First-principles data

## HfS2Se2Zr [No. 6]
GW (G0W0@PBE) results
calculated minimum direct band gap: 1.249 eV